At the r2SCAN meta-GGA level, Ruddlesden-Popper Sr3Mo2O7 shows a net magnetic moment μ of 0.00 μB per atom. According to r2SCAN+rVV10, CdSiP2 in #115 has a net magnetic moment μ of 0.00 μB per atom. At the r2SCAN meta-GGA level, L21 Ru2TiGe shows a net magnetic moment μ of 0.00 μB per atom. At the r2SCAN meta-GGA level, LiMgGa4 in #164 shows a net magnetic moment μ of 0.00 μB per atom.